Task: estimate the rev-vdW-DF2 result for solid Mo(iPr-amd)(C5Me5)(CO)2 (molecular crystal, space group Pnma, Z = 4).
Answer: average Mo-C bond distance 2.247 Å, average Mo-N bond distance 2.191 Å, nearest O–H distance between neighboring molecules 2.48 Å, nearest C–H distance between neighboring molecules 2.79 Å and minimum intermolecular C–C distance 3.42 Å

Q: What does harmonic transition-state theory on RPBE//rev-vdW-DF2 give for *CH2CNHC → *CH2CNC + *H over Ru(0001)?
A: The log10(kf/s⁻¹) at 200 °C is 1.7, the log10(kf/s⁻¹) at 300 °C is 3.8, the log10(kf/s⁻¹) at 400 °C is 5.2 and the log10 of the reverse rate constant in s⁻¹ at 300 °C, per site at unit coverages is 2.4.

Q: What does rev-vdW-DF2 give for Mo substituting for one Al atom at a depth of 2.5 Å in Al/Sc-terminated Al3Sc(111) (remark: this method missed its lab check on pure metals)?
A: The formation energy of substitutional Mo on the Al site (referenced to the elemental solids) is 0.99 eV and the segregation energy relative to the equivalent site 4.9 Å below the surface (negative if this site is favored) is -0.08 eV.

Task: estimate the optB88-vdW//rev-vdW-DF2 result for CH2NCH* dissociation to CH2NC* + H* on Ni-terminated δ-Ni2Si(100) (cell axes ordered b < a < c) (remark: not checked against measurements).
Answer: energy of reaction with all species adsorbed separately 0.16 eV

Q: What does transition-state theory on optB88-vdW//r2SCAN+rVV10 give for 3-hexyne adsorbed on bare Pt(111) (1.07 nm² cell, gas at 10 Pa) (remark: not checked against measurements; its electronic state is in doubt)?
A: The log10 of the equilibrium fractional coverage of the molecular (non-dissociated) precursor state at 250 °C, ignoring its reactions is 0.0.

Task: estimate the CCSD(T)//PBE0-D3(BJ) result for the gas-phase reaction Hf(SiH3)Cl3 → Hf(SiH3)Cl2 + Cl (remark: not checked against measurements).
Answer: bond dissociation enthalpy (BDE) at 298 K 523.7 kJ mol⁻¹

Q: What does r2SCAN+rVV10 give for a surface Ga atom (bonded to 3 O, and to N of the adsorbate; 1.0 Å below the adsorbate-free surface's top heavy atom) beside reacted Ta(NMe2)5 (turned into C10H31N5Ta (with H from the slab, on Ga and O)) on amorphous InGaZnO4 surface at a coverage of 6.9 OH per nm² (adsorbed at an areal density of 0.86/nm²) (remark: one small patch, and a learned potential made the glass; the surface is metastable, as it has a lower form; other products may be lower)?
A: The shortest Ga–O bond is 1.83 Å, the longest Ga–O bond length is 1.89 Å and the length of the Ga-N bond to the adsorbed species is 1.98 Å.

Q: What does r2SCAN-D4//ωB97X-D3(BJ) give for gaseous Rh(O)H2⁺ (triplet, rearranged, cation of: dihydridooxorhodium)?
A: The quintet-state electronic energy with respect to the triplet state is 0.44 eV.